Simulation summary

At the r2SCAN+rVV10 level, a bilayer of SnSSe (S-Sn-Se from the bottom) on GaSe with its upper layer shifted 1/6 of the cell's long diagonal from AbbA AcB stacking (bottom-to-top lettering, capital letters mark anions, one common strained lattice for all layers, AbbA BaC registry at 1/3) (remark: not checked against measurements) shows a total energy relative to the AbbA BaC-stacked bilayer of 47.21 meV per unit cell, a spacing of the atomic planes bounding the van der Waals gap of 3.570 Å and a potential step (top vacuum minus bottom vacuum) of 264.9 mV.